DFT results

HSE06+D3(BJ) gives WTiMo2S8 (P-6m2) a theoretical energy gap of 0.00 eV.

GW (G₀W₀@HSE06) gives tetragonal potassium azide (I4/mcm) a theoretical energy gap of 7.61 eV.

HSE06 gives CaMgInZn2 (F222) a theoretical energy gap of 0.00 eV.

HSE06 predicts that TiPtPd2 (Cmcm) (on the lattice of TiPtNi2) has a theoretical energy gap of 0.00 eV.

MS-B86bl gives AlNiP (P63/mmc) (keeping the MgNiP lattice) a theoretical energy gap of 0.00 eV.

HSE06 predicts that Zn5S4Te (I-4m2) has a theoretical energy gap of 1.96 eV.

GW (G₀W₀@r²SCAN) predicts that InZnF3 (Pm-3m) has a theoretical energy gap of 4.93 eV.

DSH predicts that hafnium silicate (I41/amd) has a theoretical energy gap of 8.73 eV. Experimentally, HfSiO4 (amorphous) has a band gap of 6.0 eV.

HSE06 gives CuCdAlS3 (Cm) (+1% isotropic strain within the (001) plane) a theoretical energy gap of 1.92 eV.

r2SCAN predicts that ordered Na0.5Li0.5BeP (P-3m1) has a theoretical energy gap of 1.84 eV.

HSE06 predicts that Ca3PbSe4 (Pmmm) has a theoretical energy gap of 2.44 eV.

HSE06 gives Ta2NbSi (Ama2) (+1% biaxial strain in (010), no Poisson relaxation) a theoretical energy gap of 0.00 eV.

evGW@r²SCAN predicts that LaAlPAs (Cm) has a theoretical energy gap of 0.72 eV.

MS2 gives silver sulphide (P212121) a theoretical energy gap of 0.00 eV. When Ag2S (P21/c) is measured, the band gap is 1.0 eV (300 K).

HISS gives NiCu (Pmmn) a theoretical energy gap of 0.00 eV.

PBEsol predicts that CrMo (Fd-3m) has a theoretical energy gap of 0.00 eV.